Simulation summary

Formula	Space group	System	expt.	Method	Remark	Result
AgHgBiS3	Cc	-	-	AM05	-	m_h* (harmonic average over directions) 0.769 m_0
SeTe3Zn4	Pm, monoclinic	-	-	DFT-LDA	-	m_h* (harmonic average over directions) 0.193 m_0
Al3Ga2InP6	Pm, monoclinic	biaxially strained by +1.5% in the (010) plane, cell otherwise fixed	-	GLLB-SC	-	m_h* (harmonic average over directions) 0.358 m_0
GaIn3O6	R3, rhombohedral	biaxially strained by -2.4% in the (0001) plane, cell otherwise fixed	-	DFT (PBE)	doubtful	m_h* (harmonic average over directions) 1.553 m_0
F2OSn2	C2/m, monoclinic	uniaxial [001] strain of -2.25%	-	rev-vdW-DF2	doubtful	m_h* (harmonic average over directions) 0.996 m_0
WMoS3Se	P3m1	-	-	GFN1-xTB (tight binding)	-	m_h* (harmonic average over directions) 0.711 m_0
Bi2CoAlO6	R3	-	-	r2SCAN meta-GGA	doubtful	m_h* (harmonic average over directions) 1.726 m_0
21R-SiC	R3m	+1.5% biaxial strain in the (11-20) plane	unstrained SiC (phase not stated): hole mass = 1 m_e (mean value)	GFN1-xTB (tight binding)	-	m_h* (harmonic average over directions) 0.957 m_0; elastic strain energy 7.039 meV per atom; mean in-plane stress σ_∥ (positive = tensile) 6.552 GPa
Al2GaInO6	Cm, monoclinic	+1.5% biaxial strain parallel to (010)	-	DFT (PBE)	-	m_h* (harmonic average over directions) 3.491 m_0
AlGaP2	Cm, monoclinic	uniaxial [010] strain of +2.4%, laterally clamped	-	DFT (PBEsol)	-	m_h* (harmonic average over directions) 0.338 m_0; elastic strain energy 5.462 meV per atom; uniaxial stress σ (positive in tension) 3.530 GPa
CdMgO4Zn2	P3m1, trigonal	-	-	WC	-	m_h* (harmonic average over directions) 0.511 m_0
Ge3SSe3Sn	Pm, monoclinic	at 2 GPa	-	DFT-LDA	-	m_h* (harmonic average over directions) 0.275 m_0
HfGeZr2S8	C222	-	-	DFT (PBEsol)	doubtful	m_h* (harmonic average over directions) 0.650 m_0
BInN2	C2/m, monoclinic	-	-	DFT-LDA	doubtful: the gap is so narrow that the bands may be inverted	m_h* (harmonic average over directions) 1.321 m_0
HfS8Zr3	Amm2, orthorhombic	-	-	r2SCAN meta-GGA	-	m_h* (harmonic average over directions) 0.431 m_0
TaVS5	Pmn21	-	-	DFT (PBE)	-	m_h* (harmonic average over directions) 1.143 m_0
Au7InO4	C2/m, monoclinic	-	-	DFT (PBE)	doubtful	m_h* (harmonic average over directions) 1.028 m_0
HfO2PbS	P4/mmm, tetragonal	-	-	DFT (PBE)	doubtful	m_h* (harmonic average over directions) 0.287 m_0
BiCuS2	Pnma, orthorhombic	uniaxial [100] strain of -1.5%	-	DFT (PBE)	-	m_h* (harmonic average over directions) 2.752 m_0; elastic strain energy 1.131 meV per atom; uniaxial stress σ (positive in tension) -0.995 GPa
α-quartz-type FeO4P	P3121, trigonal	biaxially strained by -1.5% in the (11-20) plane, cell otherwise fixed	-	DFT (PBEsol)	not the ground state; doubtful: the result may have an error that comes from the set-up or the analysis	m_h* (harmonic average over directions) 3.825 m_0
ScTaO4	Cmmm	-	-	DFT (PBE)	-	m_h* (harmonic average over directions) 2.031 m_0
Li2ZnSnS4	I-4	-	-	optB88-vdW	-	m_h* (harmonic average over directions) 0.603 m_0
Al2O6SrZr	P4/mmm, tetragonal	-	-	DFT (PBE)	-	m_h* (harmonic average over directions) 0.797 m_0
Al3InN4	P3m1, trigonal	-2% biaxial strain parallel to (0001)	-	DFT (PBEsol)	-	m_h* (harmonic average over directions) 0.758 m_0; elastic strain energy 11.51 meV per atom; mean in-plane stress σ_∥ (positive = tensile) -8.024 GPa
α-PbO2-type O2Sn	-	-	-	DFT (PBE)	doubtful	m_h* (harmonic average over directions) 2.157 m_0
Cu2GaO4Sc	P-3m1, trigonal	-	-	DFT (PBEsol)	doubtful	m_h* (harmonic average over directions) 1.322 m_0
Ge2SeTe	-	two-dimensional structure, uniaxial strain of +2% in the sheet plane, transverse to the shortest primitive vector, no Poisson relaxation	-	rev-vdW-DF2	-	m_h* (harmonic average over directions) 0.159 m_0; elastic strain energy 1.570 meV per atom; uniaxial membrane stress (negative in compression) 1.082 N/m
diamond (C)	-	at 6 GPa	C (diamond, Fd-3m) at ambient pressure: hole mass = 1.1 m_e (300 K)	DFT-LDA	-	m_h* (harmonic average over directions) 0.346 m_0
O2Si	Imma, orthorhombic	-	-	DFT (PBE)	doubtful	m_h* (harmonic average over directions) 1.931 m_0
Cl4Zr	P2/c, monoclinic	under +3.6% shear between [001] and [010]	-	PBE+D3(BJ)	doubtful	m_h* (harmonic average over directions) 1.872 m_0
Hf3GeO8	P2/m	at 3 GPa	-	DFT (PBE)	-	m_h* (harmonic average over directions) 1.913 m_0
Ge3Se4Sn	-	two-dimensional structure, both in-plane lattice constants changed by -0.8%	-	DFT (PBE)	-	m_h* (harmonic average over directions) 0.182 m_0; elastic strain energy 1.047 meV per atom; average in-plane stress σ_2D (+ tensile, − compressive) -0.431 N/m